Simulation summary

gaseous ZrCpMe3, name: (cyclopentadienyl)trimethylzirconium; binary-encounter-Bethe (BEB) theory on Hartree-Fock orbitals with an ωB97M-V threshold (remark: not checked against measurements; Hartree-Fock's electronic state may differ from DFT's); electron collisional ionisation rate coefficient in a Maxwellian plasma with kT_e = 2 eV: 8.3e-16 m³/s; electron collisional ionisation rate coefficient in a Maxwellian plasma with kT_e = 3 eV: 6e-15 m³/s; electron collisional ionisation rate coefficient in a Maxwellian plasma with kT_e = 5 eV: 3.6e-14 m³/s; electron collisional ionisation rate coefficient in a Maxwellian plasma with kT_e = 10 eV: 1.8e-13 m³/s
a 6-atom Ni cluster on α-cristobalite SiO2(101) with 4.9 single silanols per nm², lowest form found, unreacted with the surface; rev-vdW-DF2 (remark: the same calculation in r2SCAN+rVV10 missed its lab check; may include a change of the surface itself; rests on an intact structure that is metastable against reacting with the surface; the program warned about an electronic state); Eb = [n E_adatom/slab − E_cluster/slab − (n − 1) E_slab]/n: 1.31 eV; dissociation energy for loss of one atom as an isolated adatom: 1.73 eV; E/atom above the bulk metal: 2.07 eV; average energy per atom needed to remove all atoms of the cluster from the surface to vacuum as free atoms: 2.81 eV; reaction energy for dissociation into adsorbed fragments of 4 and 2 atoms: 2.54 eV; reaction energy for dissociation into adsorbed fragments of 3 and 3 atoms: 2.66 eV
Si (elemental silicon), Ir_{Si}, charge 0, spin 1/2, about C3v symmetry, nucleus: Si with 4 Si at 2.35 to 2.36 Å, 5.86 Å from the atom with the most spin, mean of 3 alike; PBEsol on HSE06 geometries (remark: the isotropic part lacks core polarization); ²⁹Si isotropic hyperfine coupling constant: -19.8 MHz; ²⁹Si anisotropic hyperfine parameter b (with A∥ = a + 2b): -2.98 MHz
ordered Hf0.5Zr0.5O2 (Pc), H_{i}-H_{i} pair, polar orthorhombic phase, Hf and Zr in alternate (001) planes, charge -1, spin 1/2, about C1 symmetry, nucleus: O with 2 Zr at 2.05 to 2.18 Å, 1 Hf at 2.10 Å and 1 H at 2.25 Å, 2.18 Å from the atom with the most spin; r2SCAN on HSE06 geometries (remark: this charge is never the stable one; in a test radical the isotropic part was over 25% off the all-electron value); ¹⁷O isotropic hyperfine coupling constant: -9.84 MHz; ¹⁷O anisotropic hfi parameter (A∥ − a)/2: -5.00 MHz
a-InGaZnO4 (cooling rate 270 K/ps), O atom (bonded to 1 In, 1 Ga and 1 Zn; to 1 In, 1 Ga and 2 Zn without the defect; 1.70 Å from the defect) at interstitial H (charge +1; as a hydroxyl; nearest metals Zn at 2.3 Å, In at 2.6 Å, Ga at 2.6 Å, Zn at 2.7 Å and In at 3.0 Å); LAK on r2SCAN geometries (remark: such values missed their lab check; a learned potential made the glass); NQCC C_Q for ¹⁷O: 3.72 MHz
Cu2O(100) with 5.6 bridging OH per nm² (a model of copper's native oxide), reaction Ru(EtCp)(NC4H4) → C11H12NRu* + H* (by C-H scission; Ru(EtCp)(NC4H4) = (ethylcyclopentadienyl)(pyrrolyl)ruthenium), 1.43 nm² cell, gas at 10 Pa; transition-state theory on optB88-vdW//r2SCAN+rVV10 (remark: r2SCAN+rVV10 missed its lab check on sticking probabilities; with estimated vibrations); log10 of the forward rate constant from the adsorbed state (s⁻¹) at 250 °C: -1.8
amorphous HfO2 with 6.7 OH per nm², C atom (bonded to H, C and N; 0.5 Å below the adsorbate-free surface's top heavy atom) of intact adsorbed imidazole, coverage 0.84 per nm²; PBEsol ΔSCF on r2SCAN+rVV10 geometries (remark: not checked against measurements; one small patch, and a learned potential made the glass); core-level C 1s binding-energy shift (relative to C bonded to H, C and N in gaseous imidazole, 1.37 and 1.37 Å from its heavy neighbours): -0.85 eV
Langmuir–Hinshelwood step Zn(C2H5)* + RuCl4* → Zn(C2H5)Cl* + RuCl3* on Ru(0001); harmonic transition-state theory on rev-vdW-DF2 (remark: this method missed its lab check on barriers; DFT didn't follow the whole path; a reactant or product has no intact minimum); log10 of the forward reaction rate per site in s⁻¹ at unit coverages and 200 °C: -17.5; log10 of the forward reaction rate per site in s⁻¹ at unit coverages and 300 °C: -12.1; log10 of the forward reaction rate per site in s⁻¹ at unit coverages and 400 °C: -8.3